Simulation summary

## SrCO₃ (strontium carbonate) (P2₁/m), (010) face, 10.1 Å film
HSE06 results
calculated band gap: 5.66 eV

## YAlCO (P63mc)
HSE06 results
calculated widest gap near the Fermi level: 2.225 eV
calculated gap between filled and empty levels: 2.225 eV

## Fe₅PtPdNi₃ (Amm2)
PBEsol results
lattice constant a: 3.650 Å
lattice constant b: 3.616 Å
lattice constant c: 17.93 Å
density: 10.62 g/cm³
mean distance to the nearest neighbour: 2.523 Å
shortest distance between two atoms: 2.452 Å

## Pt3TeS2Se3 (P3m1), neutral S vacancy (site 1 of 2), 36-atom cell, from the pure elements
rVV10 results
defect formation energy: 1.92 eV

## LaMnSbO₆(112̄0) slab (P312), 7.7 Å film
HISS results
ionization energy: 8.22 eV

## TaMnPt₂ (P4/mmm), neutral Mn antisite on the Ta site, 32-atom cell, from the pure elements
SevenNet-0 (machine-learned potential) results
remark: doubtful: it relaxed to a cell whose proportions differ from the given one's by over 8%
defect formation energy: 0.32 eV

## BaScCuSe3 (Cmcm)
r2SCAN results
energy of formation: -1.74 eV/atom

## Cs₂IrOCl₅(001) slab (Cmcm), 12.9 Å film
LDA results
ionization energy: 5.98 eV